TaNbW2 in Fm-3m by r2SCAN => energy of formation -0.07 eV/atom
(11-20) InB<sub>2</sub>P<sub>2</sub>As surface in P3m1, d<sub>slab</sub> = 3.5 Å by SCAN+rVV10 => electron affinity 4.18 eV
(100) SnGeSSe surface in Pmmn, d<sub>slab</sub> = 4.0 Å by r2SCAN => ionization energy 5.03 eV
Ag<sub>2</sub>PbSnCl<sub>6</sub> in R3 by HSE06 => calculated widest gap near the Fermi level 4.037 eV, calculated gap between filled and empty levels 4.037 eV
Hf<sub>8</sub>Al<sub>2</sub>C<sub>3</sub>N<sub>3</sub> in P-3m1, P<sub>N</sub> (site 2 of 2), 1 of 9 replaced by TM (remark: doubtful: it includes the strain energy of another functional's geometry) => substitution energy 2.69 eV
MgMoFe<sub>4</sub> in F-43m by PBEsol+DMFT => largest lasting moment of a d shell in the paramagnet 1.081 μB, largest instantaneous moment of a d shell 2.073 μB
(101) MnFe<sub>2</sub>Al<sub>3</sub> surface in P4/mmm, d<sub>slab</sub> = 8.1 Å by PBEsol => density of states within about 0.2 eV of the Fermi level 1.082 states/eV per atom, largest spin moment on one atom 2.698 μB
BaHgSnS4 in Ama2, neutral Sn-on-Hg antisite, 28-atom cell, from the pure elements by HSE06 (remark: doubtful: it includes the strain energy of another functional's geometry) => defect formation energy 0.20 eV